Calculated properties

compound & case & theory & mean bond length from Ni to the ligand's ring N [Å] & mean bond length from Ni to water [Å] & number of hydrogen bonds donated to the outer waters & number of hydrogen bonds accepted from the outer waters \\
\hline
Ni(C₂H₂N₃)(H₂O)₅⁺ (aq) & octahedral, triplet, ligand bound by 1 ring N; ligand, in any protonation state: 1,2,4-triazole & B3LYP-D4/C-PCM with 12 explicit outer waters & 2.030 & 2.124 & 9 & 6 \\
Ni(C₃H₄N₂)₂(H₂O)₄²⁺ (aq) & octahedral, triplet, ligand bound by 2 ring N, protonated at ring N ×2; ligand, in any protonation state: imidazole & B3LYP-D4/C-PCM with 12 explicit outer waters & 2.058 & 2.132 & 9 & 1 \\